Computed values

| compound | symmetry | system | method | result |
|---|---|---|---|---|
| Rb<sub>3</sub>YCl<sub>6</sub> | R-3 | - | LDA | electron effective mass m* 0.57 m0 |
| SrSe<sub>2</sub> | I4/mmm | - | PBEsol | calculated energy gap 0.0 eV |
| TaV<sub>3</sub>CN<sub>3</sub> | P4mm | - | HSE06 | density of states N(E) averaged over approximately E<sub>F</sub> ± 0.2 eV 0.562 states/eV per atom |
| RuNiSi<sub>2</sub> | P4mm | - | r2SCAN | density of states N(E) averaged over approximately E<sub>F</sub> ± 0.2 eV 0.423 states/eV per atom; Fermi velocity averaged over the Fermi surface 2.739 10⁵ m/s; orientationally averaged unscreened plasma frequency 3.167 eV; ω<sub>p</sub> (basal plane) 2.916 eV; bare c-axis plasma frequency ω<sub>p</sub>,c 3.617 eV; direction-averaged resistivity scaling figure of merit (ρ<sub>0λ</sub>) 21.63 10⁻¹⁶ Ω m² |
| Pb<sub>2</sub>Ge<sub>2</sub>STe<sub>3</sub> | R3m | under biaxial strain of +1.2% in the (0001) plane | r2SCAN | elastic strain energy 1.890 meV per atom; mean biaxial stress (tension positive) 0.844 GPa |
| SrCaAu<sub>2</sub>Zn | Imm2 | under uniaxial strain of +2% in the [001] direction | HSE06 | density of states N(E) averaged over approximately E<sub>F</sub> ± 0.2 eV 0.368 states/eV per atom; elastic strain energy 1.978 meV per atom; longitudinal stress in uniaxial tension (+) or compression (−) 1.253 GPa |
| TiPdGe | P-62m | under uniaxial strain of +1% in the [11-20] direction | MS2 | density of states N(E) averaged over approximately E<sub>F</sub> ± 0.2 eV 0.454 states/eV per atom; elastic strain energy 0.656 meV per atom; longitudinal stress in uniaxial tension (+) or compression (−) 1.635 GPa |
| CaAg<sub>3</sub>Ga<sub>2</sub> | Cmmm | - | LDA | volume 18 Å³/atom |